DFT results

hydrolysis of the Si–N bond in the silicon nitride cluster model SiF₃-NHSi(OH)₃ by water in aqueous solution, pure water, 3 explicit water molecules added, via the associative pathway by r2SCAN-D4/SMD//B3LYP-D4 (remark: this method missed its lab check; in ωB97M-V/SMD it lies below a neighboring minimum, so is no barrier from that side) → free energy of the hydrogen-transfer transition state TS2 with respect to the isolated reactants at 25 °C -6.7 kJ/mol